crystal, case, method, m(O) within the atomic spheres at t = 6.21 fs [μ_B], m(O) within the atomic spheres at t = 12.51 fs [μ_B], m(O) within the atomic spheres at t = 19.26 fs [μ_B], m(O) within the atomic spheres at t = 26.87 fs [μ_B], m(O) within the atomic spheres at t = 35.14 fs [μ_B], m(O) within the atomic spheres at t = 42.84 fs [μ_B]
clean α-Al₂O₃(0001) surface, "recoil ejection of O from the surface, O held by 3 O-Al bonds to the surface, 0.14 Å below the outermost atom, knocked at 50° to the outward normal with a random open azimuth, 15.08 eV recoil, single trajectory, 1.37 nm² slab cell, 0 K", r²SCAN molecular dynamics, 0.00, 0.00, 0.94, 1.03, 1.12, 1.20